Computed values

According to HSE06 at r²SCAN's lattice, Hf-site Si adjacent to the Hf vacancy in o-HfO₂ in Pca2₁ (charge -4, C1 symmetry, local vibrational mode: the 3rd highest of 3, mostly of atoms other than the defect's Si) (remark: its lab check passed, but had no case like this; may lie within the host's longitudinal optical band) has a harmonic frequency of 842 cm⁻¹.
At the r²SCAN+rVV10 level, a loss peak (mostly the symmetric B-F stretch of F bonded to B) in the infrared difference spectrum (after less before, reacting groups only, field normal to the surface, 20 cm-1 line width) of the step F* + BF2* → BF3 (earlier: BF3 dissociates at its bond to F) on bare Ir(111) (1.0 nm² cell) (remark: such values missed their lab check in r2SCAN+rVV10; the product may have lower forms) shows a harmonic vibrational frequency of 1105 cm⁻¹.